DFT results

Crystal & Symmetry & System & Theory & Theoretical VBM–CBM gap [eV] & measured \\
\hline
Ti$_2$ZrN$_3$ & P-3m1, trigonal & in the Hf$_2$ZrN$_3$ lattice & GGA-PBE & 0.00 & - \\
Sn$_3$N$_4$ & I-43d, cubic & - & HSE06@PBE & 1.05 & Sn3N4 (γ, spinel, Fd-3m): band gap = 1.55 eV \\